Computed values

Within optB88-vdW//rev-vdW-DF2, the reaction Cu(acac)2* → Cu(acac)* + acac* on Al/Cu-terminated θ-CuAl2(101) (acac: acetylacetonate) (remark: the same calculation in rev-vdW-DF2 missed its lab check; it probably has a faster way to split; no saddle was found on the path; further bonds break past the saddle) is found to have an energy of the proposed path's top above the adsorbed reactant of 0.00 eV and an energy of the proposed path's top relative to the gas-phase reactant of -4.74 eV.

aqueous etching of the Si-P bond in a SiH2(OH)-PH2 cluster modelling P-doped silicon by anionic NH2O⁻ (1 M etchant, 3 more waters treated explicitly, associative channel) was studied in PBE0-D3(BJ)/SMD//B3LYP-D4 (remark: this method missed its lab check), where its Gibbs energy of the product complex relative to the separated reactants (25 °C) equals -64.0 kJ/mol.